Computed values

MnGeTeO₆ in P2₁ by r²SCAN+U+rVV10 → cell volume per atom 11 Å³/atom
manganese titanium nitride (MnTiN₂) in P2/c by DFT (r2SCAN) → cell volume per atom 10 Å³/atom
Zn4SiN4 in Pc by DFT (r2SCAN) → cell volume per atom 12 Å³/atom
potassium titanium telluride (K₅Ti₆Te₁₂) in P1 by r²SCAN+rVV10 → cell volume per atom 37 Å³/atom
Ti-Nb-V-Sn compound TiNbVSn in P4/nmm by DFT (r2SCAN) → cell volume per atom 17 Å³/atom
Fe-Ga-Sn compound FeGa₂Sn in P1̄ by DFT (r2SCAN) → cell volume per atom 20 Å³/atom
lanthanum lutetium oxide (La₃LuO₆) in R3̄ by DFT (r2SCAN) → cell volume per atom 17 Å³/atom
Rb₅S₄F in I4/mcm by r²SCAN+rVV10 → cell volume per atom 31 Å³/atom
Sr₄GeTe₂ in I4̄2d by r²SCAN+rVV10 → cell volume per atom 34 Å³/atom
La2NiSn6 in Amm2 by DFT (r2SCAN) → cell volume per atom 27 Å³/atom
cobalt gold telluride (CoAu₂Te₅) in P1̄ by r²SCAN+rVV10 → cell volume per atom 26 Å³/atom
scandium nickel carbide (Sc₃NiC₄) in Immm by DFT (r2SCAN) → cell volume per atom 11 Å³/atom